Computed values

compound	space group	system	experimental value	functional	remark	result
BiTlSe₂	R3̄m	-	-	HSE06	-	computed band gap Eg 0.7 eV
Ga₂Ta₃	P4/mbm	-	-	r2SCAN	-	B0 201 GPa
InTiBr3	C2/m	-	-	r2SCAN+U+rVV10	-	current spin polarization along the optimal direction 0.0 %; maximal altermagnetic spin-splitting energy 0.00 eV; mean altermagnetic spin-splitting energy ⟨ΔE⟩ 0.000 eV
CdKAs	P6̄m2	-	-	HSEsol	-	computed band gap Eg 0.3 eV
Heusler AlVFe₂	-	-	-	PBEsol	-	volumetric mass density 7.02 g/cm³; total DOS at the Fermi energy 0.07 per eV per atom
MoCr₃Li₄O₈	C2	-	-	HSE06	-	total magnetic moment per atom 0.0 Bohr magnetons per atom
EuLi₂SiO₄	P3₁21	-	-	r2SCAN	-	formation enthalpy -2.9 eV atom⁻¹
CuNbSi₂	P4/nmm	-	-	r2SCAN	-	computed band gap Eg 0.0 eV
Ge2Si7Cl	R-3m	-	-	r2SCAN+rVV10	-	formation enthalpy -0.2 eV atom⁻¹
Li2NiFe2O5	I4/mmm	-	-	r2SCAN+rVV10	-	formation enthalpy -1.7 eV atom⁻¹
La2InSe4Br	Pbam	-	-	r2SCAN	-	volumetric mass density 6.15 g/cm³; energy above the convex hull of competing phases 34 meV per atom; cohesive energy per atom 4.51 eV atom⁻¹
PbTiSiO5	C2/c	-	-	HSE06	-	computed band gap Eg 3.2 eV
Ga₂FeO₄	P2₁/m	-	-	r2SCAN+U	-	formation enthalpy -1.9 eV atom⁻¹
MgS₂O₆	P2₁/c	-	-	r2SCAN	-	total magnetic moment per atom 0.0 Bohr magnetons per atom
PdKBr₃	Pnma	-	-	r2SCAN+rVV10	-	V/N 27 A^3/atom
chalcopyrite InAgS₂	I4̄2d	-	-	an optimally tuned hybrid (PBE-based)	-	tuned amount of Fock exchange in the short range 27.0 %; second central moment of the Wannier function used in the tuning procedure 2.15 Å²
Cu₃RbO₂	C2/c	-	-	PBEsol	-	volumetric mass density 4.21 g/cm³
InNaCs₂F₆	Fm3̄m	-	density = 4.87 g/cm³ (K2NaCrF6 type, X-ray density)	HSE06	-	computed smallest direct gap 7.78 eV; volumetric mass density 4.76 g/cm³; energy above the convex hull of competing phases -32 meV per atom
LiCaN	Pnma	-	-	DD-r2SCANH	-	computed band gap Eg 3.0 eV
LiCr(CO3)2	R-3	-	-	r2SCAN	the magnetic order is undecided	total magnetic moment per atom 0.3 Bohr magnetons per atom
CoIrGe2	Pmn21	-	-	r2SCAN	-	formation enthalpy -0.2 eV atom⁻¹
B5SeS4	C2/m	-	-	r2SCAN	-	volumetric mass density 2.88 g/cm³; energy above the convex hull of competing phases 17 meV per atom; cohesive energy per atom 4.94 eV atom⁻¹
TiCuRbTe₃	P2₁/m	-	-	r2SCAN+rVV10	-	total magnetic moment per atom 0.0 Bohr magnetons per atom
MoVPb₂O₆	P2₁/c	-	-	r2SCAN+U	-	computed smallest direct gap 0.95 eV
PtPdSi	Pnma	species: O2	-	r2SCAN	-	energy liberated on incorporation of O₂ 7.38 eV per molecule; O₂ uptake by weight in the first reaction step 1.6 %
beta-Li₃N	-	-	-	AFQMC on cohesion (against r2SCAN)	-	AFQMC correction to E_coh 0.08 eV atom⁻¹
BeHF	Cmcm	-	-	r2SCAN+rVV10	-	formation enthalpy -1.7 eV atom⁻¹
As₂SeS	Pc	-	-	HSE06	-	computed smallest direct gap 1.33 eV
BiCsO₂	C2/c	-	-	DD-r2SCANH with spin-orbit coupling	-	computed band gap Eg 4.4 eV
Tl₄RbF₅	I4/m	-	-	HSEsol	-	computed smallest direct gap 3.61 eV; volumetric mass density 7.75 g/cm³; energy above the convex hull of competing phases 55 meV per atom
RuCsO₂	I4̄2d	-	-	r2SCAN	-	V/N 19 A^3/atom
BiAuCsAs	Cmc2₁	-	-	r2SCAN+rVV10	-	V/N 35 A^3/atom